Calculated properties

DFT (r2SCAN) gives Co at the (11-23)[1-100] symmetric tilt grain boundary in hcp Ru (substituting for Ru, 3.63 solute atoms per nm²) (remark: the solute changed the boundary's structure) a nearest-neighbor Co-Ru distance (shortest) of 2.44 Å, a Bader charge of the Co solute of 0.23 e and an increase in normal expansion over the pure, solute-free grain boundary of -0.08 Å.